Simulation summary

Task: estimate the r2SCAN+U result for a neutral Ni vacancy in Ni2GeO4 (space group Fd-3m).
Answer: ΔM_tot per vacancy 2.43 μ_B

Task: estimate the G0W0 from r2SCAN, before the exciton result for cubic Al3InAs4 (space group P-43m).
Answer: one-shot GW bandgap before subtracting the exciton binding energy 2.45 eV

Q: What does DFT (r2SCAN) give for the (012) surface of MoRuP (space group Pnma)?
A: The E_surf is 2.35 J m⁻².

Task: estimate the DFT (r2SCAN) result for tetragonal Cu2Ba3O6(001) surface (space group I4/mmm).
Answer: work function Φ 3.39 eV

Task: estimate the PBE0 result for monoclinic WZn2O4 (space group C2/c).
Answer: V/N 13.6 Å^3/atom

Q: What does DFT (r2SCAN) give for cubic OsGe32Si31 (space group P-43m)?
A: The elastic shear modulus is 62 GPa and the Young modulus is 150 GPa.

Task: estimate the r2SCAN+rVV10 result for rhombohedral BiGdS3 (space group R3c).
Answer: ΔE_f -1.37 eV/atom

Task: estimate the r2SCAN+rVV10 result for tetragonal Ti3CaBa2O9 (space group P4/mmm).
Answer: calculated electronic band gap 2.19 eV

Task: estimate the r2SCAN+U result for orthorhombic lithium chromium titanium oxide (space group Imma).
Answer: ΔE_f -2.80 eV/atom

Task: estimate the G0W0 with spin-orbit coupling result for AgZnGaS3 (space group I-42d).
Answer: calculated electronic band gap 2.54 eV

Task: estimate the DFT (PBEsol) result for a dilute solid solution of cobalt in orthorhombic CuSi (space group Immm).
Answer: solution energy of Co on the Cu site -1.06 eV, solution energy of Co on the Cu site at saturation 0.68 eV and misfit volume of substitutional cobalt on the copper sublattice -3.9 Å3

Task: estimate the DFT (r2SCAN) result for trigonal Mn8TiZr3 (space group P3m1).
Answer: V/N 16.1 Å^3/atom